1. WCo5Pt6 (space group Cmmm): PBEsol (remark: without LO-TO splitting) highest-frequency Γ mode without LO–TO splitting 256 cm⁻¹
2. CGe₄ (space group R3̄m, #166): PET-MAD-S 1.6 (machine-learned potential) (remark: without LO-TO splitting) highest-frequency Γ mode without LO–TO splitting 649 cm⁻¹
3. Pb4Cd2Se5Te (space group P-3m1): optB88-vdW (remark: without LO-TO splitting) highest-frequency Γ mode without LO–TO splitting 146 cm⁻¹
4. Ag₃Au₂ (space group Fdd2, #43): PBEsol (remark: without LO-TO splitting) highest-frequency Γ mode without LO–TO splitting 171 cm⁻¹
5. Cl₂CuLi₄N (space group Immm, #71): PET-MAD-S 1.6+D3(BJ) (machine-learned potential) (remark: without LO-TO splitting) highest-frequency Γ mode without LO–TO splitting 798 cm⁻¹
6. Al₅CuRh₄ (space group P4/mmm, #123): PBEsol (remark: without LO-TO splitting) highest-frequency Γ mode without LO–TO splitting 401 cm⁻¹
7. Ag₃AsS₄ (space group I4̄2m, #121): PET-OMat-S+D3(BJ) (machine-learned potential) (remark: without LO-TO splitting) highest-frequency Γ mode without LO–TO splitting 352 cm⁻¹
8. Ca₂CuGe₂ (space group C2/m, #12): r2SCAN (remark: without LO-TO splitting) highest-frequency Γ mode without LO–TO splitting 236 cm⁻¹
9. Ge₂Mn₃SiZr₃ (space group P6̄2m, #189): MACE-MPA-0 (machine-learned potential) (remark: without LO-TO splitting) highest-frequency Γ mode without LO–TO splitting 377 cm⁻¹
10. As₂STe₂ (space group R3̄m, #166): LDA (remark: without LO-TO splitting) highest-frequency Γ mode without LO–TO splitting 236 cm⁻¹
11. Hf2Zr2NbN5 (space group I4mm): MACE-MPA-0 (machine-learned potential) (remark: without LO-TO splitting) highest-frequency Γ mode without LO–TO splitting 496 cm⁻¹
12. Sc5ZrIn4 (space group P4/mmm): PBEsol (remark: without LO-TO splitting) highest-frequency Γ mode without LO–TO splitting 218 cm⁻¹